Calculated properties

According to DFT-r2SCAN, CsNaCeO3 (P21/m) has a m* of holes at 9° from the normal to (100) of 2.2 m_e, a hole effective mass along the b axis of 8.9 m_e and a hole band mass in a direction inclined at 9° to [001] of 10 m_e.
At the r²SCAN+rVV10 shifted to the HSE06 gap level, Rb3PaV2Te6 (C2/m) shows a calculated E_onset − Eg of 0.16 eV, a direct absorption edge (α = 10 μm⁻¹) of 2.33 eV, a linear absorption coefficient (direct transitions, 589 nm) of 1.1 per μm and a photovoltaic efficiency limit of a 0.5 μm film from direct optical transitions of 20.1 %.
According to DFT-r2SCAN, Rh4Zn3Ge (I4/mmm) has a DOS at EF of 0.28 per eV per atom.
At the DFT-r2SCAN level, SrNiNpS₃ (Cmcm, orthorhombic) shows a minimum Ni–S interatomic distance of 2.27 Å, a minimum Np–S interatomic distance of 2.70 Å and a minimum Sr–S interatomic distance of 2.98 Å.
According to DFT-r2SCAN, LiCu₂BP₂O₈(OH)₂ (C2/c, monoclinic) has a CBM effective mass of 9.20 m_e.
At the r²SCAN+U level, K₂PbUBr₈ (P2/m, monoclinic) shows a distance to the convex hull of 64 meV/atom and a mass density of 4.05 g/cm^3.
At the DFT-r2SCAN level, SrZn₂Si₂ (I4/mmm, tetragonal) shows a 3d orbital population per Zn atom (occupied states) of 10, a zinc 3d band centre (filled states only, Fermi level at zero) of -8.02 eV, a 3p orbital population per Si atom (occupied states) of 3.9 and a silicon 3p band centre (filled states only, Fermi level at zero) of -3.44 eV.
At the r²SCAN+rVV10 level, Sr₅Sn₂P₆ (Pbam, orthorhombic) shows a hole effective mass along c of 0.22 m_e, a hole effective mass along the b axis of 2.4 m_e and a m*h,a of 6.3 m_e.
At the DFT-r2SCAN level, ytterbium (Im-3m, cubic) shows a real part of the dielectric function at 633 nm of -6.2 and an ε2 at 633 nm of 18.
According to DFT-r2SCAN, TlRa2Ca3Cu4O11 (Pmm2) has a thallium 6s density of states at the Fermi energy per eV per thallium atom of 0.003, a thallium 6p density of states at the Fermi energy per eV per thallium atom of 0.010, a radium 6d density of states at the Fermi energy per eV per radium atom of 0.009, a calcium 3d density of states at the Fermi energy per eV per calcium atom of 0.003, a copper 3d density of states at the Fermi energy per eV per copper atom of 0.25 and an oxygen 2p density of states at the Fermi energy per eV per oxygen atom of 0.20.
According to DFT-r2SCAN, Y₆Ge₂SbS₃ (C2/m, monoclinic) has an average interband ε₂ between 800 and 2500 nm of 5.9.
At the r²SCAN+U+rVV10 level, KBaVCl₆ (P-31c, trigonal) shows a 3p orbital population per K atom (occupied states) of 6.0, a potassium 3p band centre (filled states only, valence band top at zero) of -12.03 eV, a 5p orbital population per Ba atom (occupied states) of 6.0, a barium 5p band centre (filled states only, valence band top at zero) of -11.42 eV, a 3d orbital population per V atom (occupied states) of 3.4 and a vanadium 3d band centre (filled states only, valence band top at zero) of -1.77 eV.